DFT results

layered LiO2Rh (space group No. 166), temperature: 300
functional: r2SCAN meta-GGA
κL along the highest-κ direction at 300 K (r2SCAN, BTE): 8.05 W/(m·K)
κL (avg., isotopically pure, 300 K, r2SCAN-BTE): 6.31 W/(m·K)
relative weight of four-phonon processes in the scattering of heat-conducting phonons at 300 K (r2SCAN Boltzmann transport): 33 %
phonon mean free path at 50% cumulative lattice thermal conductivity at 300 K (BTE, r2SCAN): 7.6 nm